Calculated properties

zinc nitride fluoride (Zn2NF) (space group I41/amd) by HSE06 (remark: doubtful: it includes the strain energy of another functional's geometry) → formation energy from the elements -0.85 eV atom⁻¹
TaNbVN3 (space group Amm2) by PBEsol → unit cell dimension a 2.795 angstrom, lattice parameter b 2.876 angstrom, unit cell dimension c 14.84 angstrom, D_calc 10.21 g cm⁻³, mean nearest-neighbour (NN) spacing 2.144 angstrom
Ti2MoVN4 (space group P3m1), in the unit cell of Cr2MoVN4 by HSE06 → computed electronic band gap 0.00 eV
NbPd2Al (space group P4/mmm), at 2 GPa by MACE-MPA-0 (machine-learned potential) → average volume per atom 15.0 Å^3/atom
Mg2Zn3 (space group R-3m) by PBEsol → bulk elastic modulus 54 GPa
LiMnCl6 (space group C2/m) by rVV10 (remark: without LO-TO splitting) → top zone-centre optical mode 366 1/cm
CdHgS2 (space group I-42d) by SevenNet-0+D3(BJ) (machine-learned potential) (remark: without LO-TO splitting) → top zone-centre optical mode 277 1/cm
KBeSb (space group P-6m2) by RPA@r2SCAN → formation energy from the elements -0.37 eV atom⁻¹
Mg2Ga2O5 (space group R3m) by SevenNet-l3i5 (machine-learned potential) → bulk elastic modulus 147 GPa
Cs3CuF6 (space group P-1), 6 GPa by r2SCAN+D3(BJ)-ATM → average volume per atom 18.0 Å^3/atom
Li2GaO2F (space group P-3m1) by PBEsol → bulk elastic modulus 112 GPa
As4Se7 (space group P-1) by HLE17 → N(E) within ~0.4 eV of E_F 0.308 states/eV per atom